First-principles data

RhCo3Y2 (space group R-3m); WC (remark: not the ground state); electronic density of states near the Fermi level (within about 0.4 eV) 1.127 states/eV per atom; spin polarisation near the Fermi level -32.21 %; highest spin moment of any atom 0.897 μ_B
Ni3Pd3Co (space group Imm2); HSE06; magnetization M 0.8 μB per atom
Rh5CoW6 (space group P1); r²SCAN+rVV10; electronic density of states near the Fermi level (within about 0.4 eV) 0.745 states/eV per atom
AlGa5N6 (space group Pm); r2SCAN; a 5.482 Å; unit cell dimension b 3.165 Å; unit-cell edge length c 7.755 Å
ordered InTe0.5S0.5 (space group R3m), two-dimensional (2D) nanosheet, 2-layer stack; LDA (remark: doubtful); E_vac − E_VBM 5.9 eV
stibnite antimony sulfide (space group Pnma), Au on the Sb site (5-fold site), 1 in every 16 substituted; HSE06; calculated largest gap near EF 0.988 eV; calculated HOMO-LUMO energy gap ΔEHL 0.988 eV; vs expt.: undoped Sb2S3 (antimonite, Pnma): band gap 1.7 eV
Al2Co3Ti (space group P4/mmm); BEEF-vdW; electronic density of states near the Fermi level (within about 0.4 eV) 0.607 states/eV per atom; spin polarisation near the Fermi level 26.88 %; highest spin moment of any atom 0.475 μ_B
Pt2ZrSe4Te2 (space group Cm), two-dimensional (2D) nanosheet, 2-layer stack; LDA (remark: doubtful); work function Φ 5.1 eV
ordered Mg3In0.75Ga0.25 (space group P4/mmm), Al on the Mg site (site 4 of 5), 1 in every 48 substituted; optB88-vdW (remark: doubtful: it includes the strain energy of another functional's geometry); substitutional energy 0.2 eV
Y4BSe3 (space group Cmmm); r²SCAN+SOC; formation enthalpy -1.7 eV atom⁻¹
HfCs2Br2Cl3I (space group Fmm2); PET-OMat-S+D3(BJ) (machine-learned potential); aggregate shear-wave velocity VS 1.158 km s⁻¹; ΘD (elastic) 116.8 K
IrCo3Ti4As4 (space group P-43m); PBEsol (remark: doubtful); average electronic part of the relative permittivity 19.07; polarization-averaged long-wavelength refractive index 4.367
Ag2HgSnS3Te (space group Cm), (010) surface, 12.3 Å film; r2SCAN; surface energy σ 0.3 J m⁻²
CoIr2Ge4(001) surface (space group C2/m), 11.1 Å slab; HSE06; electronic density of states near the Fermi level (within about 0.2 eV) 0.353 states/eV per atom
SnCu2Au2Sb (space group I4mm), neutral Sn-on-Sb antisite defect, 30 atoms/cell; r2SCAN; electronic density of states near the Fermi level (within about 0.4 eV) 0.314 states/eV per atom
ordered Ag2Si0.5Ge0.5S3 (space group Cm); HSE06; median energy of optical transitions 6.817 eV; formation energy referenced to the Cmc21 phases of Ag2GeS3 and Ag2SiS3 0.105 meV per atom
4H-CrBaO3, neutral Ba monovacancy (site 1 of 2), 40-atom supercell, referenced to the pure elements; r2SCAN (remark: not the ground state; doubtful: it includes the strain energy of another functional's geometry); E_form 7.8 eV
YNi4B (space group P6/mmm), C substituting for B, 25% C; r2SCAN; electronic density of states near the Fermi level (within about 0.4 eV) 0.548 states/eV per atom
NiCuBaF6 (space group C2); HSE06; magnetization M 0.3 μB per atom
RhNi3Ge4 (space group Pm), neutral Rh vacancy, 32-atom cell; HSE06; electronic density of states near the Fermi level (within about 0.4 eV) 0.222 states/eV per atom
MnGeO3 (space group C2/c), (001) surface, 5.2 Å film; r2SCAN (remark: not the ground state; doubtful: two programs disagree under PBEsol); highest spin moment of any atom 4.129 μ_B
Pd2Ge (space group P31m), Bi on the Ge site (site 1 of 2), 1 in every 9 substituted; PET-OMat-S (machine-learned potential); substitutional energy 1.8 eV
Fr2AsOF5 (space group I4mm), neutral As vacancy, 36-atom cell; v2-sregTM; net μ_spin per cell 1 μ_B; highest spin moment of any atom 0.208 μ_B
WVAsP(010) surface (space group Pmn21), 5.7 Å slab; r²SCAN+D3(BJ)-ATM; work function Φ 5.0 eV
ZnRhRuTi, (110) thin film, approximately 8 Å thick; mBEEF; work function Φ 4.6 eV
Ir2Ti2Y (space group I4/mmm); r2SCAN; formation enthalpy -0.9 eV atom⁻¹
ordered ScAs0.5Sb0.5 (space group P4/mmm); r2SCAN; electronic density of states near the Fermi level (within about 0.2 eV) 0.110 states/eV per atom
Zn5Cu4Ba2 (space group C2/m); r²SCAN+SOC (remark: doubtful: it includes the strain energy of another functional's geometry); formation enthalpy -0.1 eV atom⁻¹
InPt2U2(100) surface (space group P4/mbm), 7.7 Å slab; PET-OMat-S (machine-learned potential) (remark: not the ground state); surface energy σ 1.4 J m⁻²
GaHf4GeC2 (space group P-6m2), Cl on the C site, 1 in every 8 substituted; r²SCAN+SOC (remark: doubtful: it includes the strain energy of another functional's geometry); substitutional energy 2.6 eV
AgPt9Mg2 (space group P4/mmm), In on the Mg site, 1 in every 8 substituted; r²SCAN+SOC; electronic density of states near the Fermi level (within about 0.4 eV) 0.744 states/eV per atom
ordered Cs0.5Rb0.5LaO2(11-20) surface (space group P-6m2), 3.7 Å slab; HSE06; calculated Eg 3.0 eV